DFT results

| crystal | system | functional | r(Hg–N_ring) [Å] | mercury–hydroxide bond length [Å] | Hg–O(water) bond distance [Å] |
|---|---|---|---|---|---|
| [Hg(C₃H₄N₂)(OH)(H₂O)]+ (solvent: water) | T-shaped, singlet, ligand bound by 1 ring N, protonated at ring N; ligand, in any protonation state: imidazole | B3LYP-D4/C-PCM with no outer waters | 2.053 | 1.997 | 2.751 |